Simulation summary

- InAlGa2N3As (Pm): r2SCAN D_calc 5.641 g/cm^3, mean nearest-neighbor separation 2.015 Å, lattice constant a 5.994 Å, b 3.419 Å, c lattice constant 6.037 Å, cell angle beta (conventional cell) 108.7 degrees